Calculated properties

At the DFT-r2SCAN level, Mg₃ScY₄ (No. 123) shows a nearest neighbours (Y–Mg) of 3.29 Å and a nearest neighbours (Y–Sc) of 3.37 Å.